Simulation summary

We ran GGA-PBEsol on Sc2In2AlN5 (space group R3m) (+0.8% biaxial strain in the (0001) plane) and found that its electron effective mass m* is 0.40 m_e.
When SiGeO4 (space group P2_1/c) (biaxial ε_∥ = +0.75%, (001) plane) is calculated with GGA-PBE, the electron effective mass m* is 0.33 m_e.
We ran PBE+D3(BJ) on WSSe (space group R3m) and found that its electron effective mass m* is 0.52 m_e.
When GeSi4C5 (space group Cm) (at 4 GPa) is calculated with GGA-PBE (remark: doubtful), the electron effective mass m* is 0.30 m_e.